amorphous-phase Si₃N₄, reaction Si-N + NH3 → Si-NH2 + H-N of one molecule with one Si-N bond, attack on Si bonded to 4 N, cleaving one typical 1.74 Å bond to N that links 3 Si, at 118° and 124° to that bond
functional: transition-state theory on r2SCAN+rVV10
remark: not checked against measurements; a learned potential made the glass; other bonds change too; may be several orders of magnitude too high; the highest of 2 saddles; the attacked bond doesn't fully break; a higher saddle may lie on the way; no tunnelling or back reaction
lg r at 25 °C (reaction frequency r per bond in s⁻¹, gas uptake equilibrated at 1 bar): -48.3

amorphous-phase Sc₂O₃, reaction Sc-O + H2O → Sc-OH + H-O of one molecule with one Sc-O bond, for one 2.31 Å Sc–O linkage taken as typical, its attacked Sc having 7 bonds to O and its outgoing O bridging 4 Sc at 90°, 100° and 132° to the linkage
functional: transition-state theory on r2SCAN+rVV10
remark: not checked against measurements; a learned potential made the glass; other bonds change too; the search is unsure in glasses with a metal; rough, as the saddle's unstable mode wasn't resolved; a higher saddle may lie on the way; no tunnelling or back reaction
lg r at 400 °C (reaction frequency r per bond in s⁻¹, gas uptake equilibrated at 1 bar): -8.4
lg r at 900 °C (reaction frequency r per bond in s⁻¹, gas uptake equilibrated at 1 bar): -3.0

amorphous Si:H at 10 at.% H concentration (cell composition H₁₂Si₁₀₈), reaction Si-H + H2O → Si-OH + H2 of one molecule with one Si-H bond, at one 1.5 Å bond picked for a low product, with the attacked Si bonded to 1 H and 3 Si, and the leaving H to 1 Si
functional: transition-state theory on r2SCAN+rVV10
remark: not checked against measurements; a learned potential made the glass; some cells of the glass have a lower form; no tunnelling or back reaction
lg r at 400 °C (reaction frequency r per bond in s⁻¹, gas uptake equilibrated at 1 bar): -3.2
lg r at 900 °C (reaction frequency r per bond in s⁻¹, gas uptake equilibrated at 1 bar): 0.7

hydrogenated amorphous silicon carbonitride (SiCN:H) with 39% H (modelled as Si36N22C28H54), reaction Si-H + NH3 → Si-NH2 + H2 of one molecule with one Si-H bond, at one 1.49 Å bond picked as typical, with the attacked Si bonded to 2 H and 2 C, and the leaving H to 1 Si
functional: transition-state theory on r2SCAN+rVV10
remark: not checked against measurements; the glass is a bond-switching model; includes a lasting rearrangement of the glass; no tunnelling or back reaction
lg r at 400 °C (reaction frequency r per bond in s⁻¹, gas uptake equilibrated at 1 bar): -8.0
lg r at 900 °C (reaction frequency r per bond in s⁻¹, gas uptake equilibrated at 1 bar): -2.2

amorphous-phase MgSiO₃, reaction Mg-O + HF → Mg-F + H-O of one molecule with one Mg-O bond, at one 2.02 Å bond picked for a low product, with the attacked Mg bonded to 5 O, and the leaving O to 1 Si and 2 Mg at angles of 91° and 137° to the bond
functional: transition-state theory on r2SCAN+rVV10
remark: not checked against measurements; a learned potential made the glass; other bonds change too; may be several orders of magnitude too high; the search is unsure in glasses with a metal; rough, as the saddle's unstable mode wasn't resolved; a higher saddle may lie on the way; counted from a lower form of the glass; no tunnelling or back reaction
lg r at 25 °C (reaction frequency r per bond in s⁻¹, gas uptake equilibrated at 1 bar): -4.8

amorphous-phase HfSiO₄, reaction Hf-O + NH3 → Hf-NH2 + H-O of one molecule with one Hf-O bond, one bond selected for low TS and product energies, r = 1.97 Å, CN(attacked Hf) = 6 O, CN(leaving O) = 2 Hf, angle at the leaving atom 107°
functional: transition-state theory on r2SCAN+rVV10
remark: not checked against measurements; a learned potential made the glass; other bonds change too; may be several orders of magnitude too high; the search is unsure in glasses with a metal; the attacked bond doesn't fully break; no tunnelling or back reaction
lg r at 25 °C (reaction frequency r per bond in s⁻¹, gas uptake equilibrated at 1 bar): -15.3

Si₂₈B₂₄N₅₄C₈H₁₀ model of amorphous SiBCN with 8 at.% hydrogen, reaction Si-C + NH3 → Si-NH2 + H-C of one molecule with one Si-C bond, scission of a representative 1.88 Å bond, with 3 N and 1 C around the attacked silicon and 1 B and 3 Si around the leaving carbon, whose other bonds lie 77°, 99° and 115° from it
functional: transition-state theory on r2SCAN+rVV10
remark: not checked against measurements; the glass is a bond-switching model; other bonds change too; this glass's gap and easiest reactions may be those of defects; the highest of 2 saddles; the H passes by way of another atom; a higher saddle may lie on the way; the search may have missed a lower form; counted from a lower form of the glass; no tunnelling or back reaction
lg r at 400 °C (reaction frequency r per bond in s⁻¹, gas uptake equilibrated at 1 bar): -17.3
lg r at 900 °C (reaction frequency r per bond in s⁻¹, gas uptake equilibrated at 1 bar): -7.9

Si₄₀O₄₀N₁₈C₁₀H₁₄ model of amorphous SiOCN with 11 at.% hydrogen, reaction Si-C + NH3 → Si-NH2 + H-C of one molecule with one Si-C bond, at one 1.98 Å bond picked for a low transition state and for a low product, with the attacked Si bonded to 2 O, 1 N and 1 C, and the leaving C to 2 H and 2 Si at angles of 97°, 109° and 140° to the bond
functional: transition-state theory on r2SCAN+rVV10
remark: not checked against measurements; the glass is a bond-switching model; other bonds change too; may be several orders of magnitude too high; rough, as the saddle's unstable mode wasn't resolved; no tunnelling or back reaction
lg r at 25 °C (reaction frequency r per bond in s⁻¹, gas uptake equilibrated at 1 bar): 0.0

amorphous-phase Hf₂Si₂O₅N₂, reaction Hf-N + NH3 → Hf-NH2 + H-N of one molecule with one Hf-N bond, at one Hf–N bond taken as typical, 2 Å long and at 100° and 139° to the leaving atom's other bonds, attacked Hf coordinated to 5 O and 1 N, leaving N to 2 Si and 1 Hf
functional: transition-state theory on r2SCAN+rVV10
remark: not checked against measurements; a learned potential made the glass; other bonds change too; may be several orders of magnitude too high; the search is unsure in glasses with a metal; the attacked bond doesn't fully break; a higher saddle may lie on the way; no tunnelling or back reaction
lg r at 25 °C (reaction frequency r per bond in s⁻¹, gas uptake equilibrated at 1 bar): -24.4

silicon oxycarbide (amorphous, 9 at% C, 0 at% H, model formula Si₄₂C₁₀O₆₄), reaction Si-O + NH3 → Si-NH2 + H-O of one molecule with one Si-O bond, attack on the Si of an SiO4 unit at one 1.67 Å bond chosen for a low saddle point, leaving O shared by 2 Si with a bridging angle of 158°
functional: transition-state theory on r2SCAN+rVV10
remark: not checked against measurements; the glass is a bond-switching model; other bonds change too; may be several orders of magnitude too high; no tunnelling or back reaction
lg r at 25 °C (reaction frequency r per bond in s⁻¹, gas uptake equilibrated at 1 bar): 0.6

amorphous Zn2SiO4, reaction Zn-O + H2O → Zn-OH + H-O of one molecule with one Zn-O bond, at one 1.93 Å bond picked for a low transition state, with the attacked Zn bonded to 4 O, and the leaving O to 1 Si and 2 Zn at angles of 107° and 117° to the bond
functional: transition-state theory on r2SCAN+rVV10
remark: not checked against measurements; a learned potential made the glass; other bonds change too; may be several orders of magnitude too high; the search is unsure in glasses with a metal; rough, as the saddle's unstable mode wasn't resolved; the attacked bond doesn't fully break; no tunnelling or back reaction
lg r at 25 °C (reaction frequency r per bond in s⁻¹, gas uptake equilibrated at 1 bar): 8.8

FSG dielectric (SiOF) with [F] = 7 at.% (Si₃₆F₈O₆₈), reaction Si-O + NH3 → Si-NH2 + H-O of one molecule with one Si-O bond, one bond selected for low TS and product energies, r = 1.63 Å, CN(attacked Si) = 4 O, CN(leaving O) = 2 Si, angle at the leaving atom 123°
functional: transition-state theory on r2SCAN+rVV10
remark: not checked against measurements; the glass is a bond-switching model; other bonds change too; may be several orders of magnitude too high; no tunnelling or back reaction
lg r at 25 °C (reaction frequency r per bond in s⁻¹, gas uptake equilibrated at 1 bar): -3.0

amorphous-phase ZrO₂, reaction Zr-O + NH3 → Zr-NH2 + H-O of one molecule with one Zr-O bond, attack on Zr bonded to 7 O, cleaving one typical 2.02 Å bond to O that links 3 Zr, at 107° and 145° to that bond
functional: transition-state theory on r2SCAN+rVV10
remark: not checked against measurements; a learned potential made the glass; other bonds change too; may be several orders of magnitude too high; the search is unsure in glasses with a metal; rough, as the saddle's unstable mode wasn't resolved; the attacked bond doesn't fully break; no tunnelling or back reaction
lg r at 25 °C (reaction frequency r per bond in s⁻¹, gas uptake equilibrated at 1 bar): -45.7

amorphous-phase ZrSiO₄, reaction Si-O + H2O → Si-OH + H-O of one molecule with one Si-O bond, at a single typical bond 1.58 Å long, where the attacked silicon has 4 Si–O bonds and the leaving oxygen has 1 O–Si and 1 O–Zr bonds 140° apart
functional: transition-state theory on r2SCAN+rVV10
remark: not checked against measurements; a learned potential made the glass; other bonds change too; may be several orders of magnitude too high; the search is unsure in glasses with a metal; the attacked bond doesn't fully break; no tunnelling or back reaction
lg r at 25 °C (reaction frequency r per bond in s⁻¹, gas uptake equilibrated at 1 bar): -20.9

P-doped silica glass (PSG, atomic P/Si = 1/8, Si₃₂P₄O₇₄ supercell), reaction Si-O + H2O → Si-OH + H-O of one molecule with one Si-O bond, single typical site: bond length 1.62 Å, Si under attack with 4 O neighbors, departing O with 2 Si neighbors and a bond angle of 137°
functional: transition-state theory on r2SCAN+rVV10
remark: not checked against measurements; the glass is a bond-switching model; may be several orders of magnitude too high; includes a lasting rearrangement of the glass; no tunnelling or back reaction
lg r at 25 °C (reaction frequency r per bond in s⁻¹, gas uptake equilibrated at 1 bar): -17.7

amorphous SiN:H network in which H makes up 20% of the atoms (Si₄₄N₆₂H₂₆ cell), reaction Si-H + NH3 → Si-NH2 + H2 of one molecule with one Si-H bond, at one typical bond of length 1.48 Å, where the Si under attack is bound to H at 1.48 Å and three N at 1.73, 1.74 and 1.81 Å, and the departing H to 1 Si
functional: transition-state theory on r2SCAN+rVV10
remark: not checked against measurements; the glass is a bond-switching model; may be several orders of magnitude too high; includes a lasting rearrangement of the glass; no tunnelling or back reaction
lg r at 25 °C (reaction frequency r per bond in s⁻¹, gas uptake equilibrated at 1 bar): -25.1